DFT results

At the HSE06 hybrid DFT level, F<sub>6</sub>PdSr<sub>2</sub> (space group Cmce, orthorhombic) shows a calculated min. direct gap of 3.98 eV and a calculated band gap including spin-orbit coupling of 3.90 eV.
At the HSE06 hybrid DFT level, AsPRh (space group P2<sub>1</sub>/c, monoclinic) shows a calculated min. direct gap of 1.00 eV and a calculated band gap including spin-orbit coupling of 0.90 eV.
According to HSE06 hybrid DFT, ordered Cs<sub>0.5</sub>Rb<sub>1.5</sub>ZnH<sub>4</sub> (space group P-3m1, trigonal) has a calculated min. direct gap of 3.99 eV and a calculated band gap including spin-orbit coupling of 3.98 eV.
According to HSE06 hybrid DFT, F<sub>6</sub>Pd<sub>2</sub>Sr (space group C2/m, monoclinic) has a calculated min. direct gap of 2.68 eV and a calculated band gap including spin-orbit coupling of 2.31 eV.
At the HSE06 hybrid DFT level, Cu2MnSn3S8 (space group R-3m) shows a calculated min. direct gap of 0.85 eV.
At the HSE06 hybrid DFT level, Ba<sub>3</sub>Cr<sub>2</sub>NpO<sub>9</sub> (space group P-3m1, trigonal) shows a calculated min. direct gap of 2.73 eV.
According to HSE06 hybrid DFT, AgCl<sub>6</sub>PtRb (space group P312, trigonal) has a calculated min. direct gap of 2.73 eV, a calculated band gap including spin-orbit coupling of 2.70 eV and a calculated smallest same-k valence-to-conduction gap with SOC of 2.76 eV.
According to HSE06 hybrid DFT, Rb2LiVCl6 (space group #12) has a calculated min. direct gap of 3.13 eV.
According to HSE06 hybrid DFT, C<sub>8</sub>H<sub>12</sub>Cl<sub>2</sub>CuN<sub>6</sub> (space group P2<sub>1</sub>/c, monoclinic) has a calculated min. direct gap of 4.08 eV.
According to HSE06 hybrid DFT, AsBiSe<sub>2</sub>Te (space group R3m, rhombohedral) has a calculated min. direct gap of 0.69 eV, a calculated band gap including spin-orbit coupling of 0.24 eV and a calculated smallest same-k valence-to-conduction gap with SOC of 0.24 eV.
According to HSE06 hybrid DFT, BeMgSe<sub>2</sub> (space group I-42d, tetragonal) has a calculated min. direct gap of 3.65 eV, a calculated band gap including spin-orbit coupling of 3.52 eV and a calculated smallest same-k valence-to-conduction gap with SOC of 3.52 eV.
At the HSE06 hybrid DFT level, Br<sub>5</sub>SbTl<sub>2</sub> (space group C2, monoclinic) shows a calculated min. direct gap of 2.06 eV, a calculated band gap including spin-orbit coupling of 1.91 eV and a calculated smallest same-k valence-to-conduction gap with SOC of 1.99 eV.
At the r2SCAN+rVV10 level, As<sub>2</sub>Cs<sub>2</sub>LiLu (space group Ibam, orthorhombic) shows a calculated min. direct gap of 1.80 eV.
At the HSE06 hybrid DFT level, Sr3Te2S (space group I4/mmm) shows a calculated min. direct gap of 2.64 eV, a calculated band gap including spin-orbit coupling of 2.21 eV and a calculated smallest same-k valence-to-conduction gap with SOC of 2.35 eV.
According to HSE06 hybrid DFT, CoIrO<sub>6</sub>Sr<sub>2</sub> (space group P-1, triclinic) has a calculated min. direct gap of 1.36 eV.
At the HSE06 hybrid DFT level, CrCmTeO<sub>6</sub> (space group P-31c, trigonal) shows a calculated min. direct gap of 4.63 eV and a calculated band gap including spin-orbit coupling of 3.96 eV.
According to HSE06 hybrid DFT, Fr6NiSi2O8 (space group P-1) has a calculated min. direct gap of 3.59 eV and a calculated band gap including spin-orbit coupling of 3.51 eV.
According to HSE06 hybrid DFT, BaNNi (space group Pnma, orthorhombic) has a calculated min. direct gap of 0.50 eV.
According to HSE06 hybrid DFT, LiCuHfSeS2 (space group Cmcm) has a calculated min. direct gap of 1.06 eV, a calculated band gap including spin-orbit coupling of 1.05 eV and a calculated smallest same-k valence-to-conduction gap with SOC of 1.05 eV.
According to r2SCAN+rVV10, Cs2BaCdCl6 (space group Fm-3m) has a calculated min. direct gap of 5.20 eV.
According to HSE06 hybrid DFT, NaTlPb2Br6 (space group R3) has a calculated min. direct gap of 3.46 eV, a calculated band gap including spin-orbit coupling of 2.35 eV and a calculated smallest same-k valence-to-conduction gap with SOC of 2.36 eV.
At the HSE06 hybrid DFT level, CoO<sub>6</sub>Sr<sub>2</sub>Tc (space group P-1, triclinic) shows a calculated min. direct gap of 1.48 eV.
According to HSE06 hybrid DFT, LaPSeSr (space group R3m, rhombohedral) has a calculated min. direct gap of 1.86 eV and a calculated band gap including spin-orbit coupling of 1.52 eV.
At the HSE06 hybrid DFT level, Al<sub>11</sub>LaO<sub>19</sub>Zn (space group P6<sub>3</sub>mc, hexagonal) shows a calculated min. direct gap of 6.84 eV and a calculated band gap including spin-orbit coupling of 6.79 eV.
According to HSE06 hybrid DFT, Ba<sub>2</sub>HfMoO<sub>6</sub> (space group I4/mmm, tetragonal) has a calculated min. direct gap of 0.97 eV.
According to HSE06 hybrid DFT, NaH4F5 (space group I41/a) has a calculated min. direct gap of 9.90 eV and a calculated band gap including spin-orbit coupling of 9.90 eV.
At the HSE06 hybrid DFT level, As<sub>3</sub>Ca<sub>3</sub>Dy (space group Cc, monoclinic) (remark: 4f levels left out) shows a calculated min. direct gap of 1.66 eV.
According to HSE06 hybrid DFT, RbSrCdBr5 (space group C2/c) has a calculated min. direct gap of 4.60 eV, a calculated band gap including spin-orbit coupling of 4.48 eV and a calculated smallest same-k valence-to-conduction gap with SOC of 4.48 eV.
At the HSE06 hybrid DFT level, LiO<sub>6</sub>SbW (space group Pbcn, orthorhombic) shows a calculated min. direct gap of 4.23 eV, a calculated band gap including spin-orbit coupling of 4.22 eV and a calculated smallest same-k valence-to-conduction gap with SOC of 4.22 eV.
According to HSE06 hybrid DFT, Br<sub>4</sub>CrFr<sub>2</sub> (space group I4/mmm, tetragonal) has a calculated min. direct gap of 1.81 eV.
According to HSE06 hybrid DFT, IPoY (space group Pmmn, orthorhombic) has a calculated min. direct gap of 1.66 eV, a calculated band gap including spin-orbit coupling of 0.98 eV and a calculated smallest same-k valence-to-conduction gap with SOC of 1.08 eV.
At the HSE06 hybrid DFT level, F<sub>6</sub>Ga<sub>2</sub>Si (space group Pnnm, orthorhombic) shows a calculated min. direct gap of 5.07 eV and a calculated band gap including spin-orbit coupling of 4.94 eV.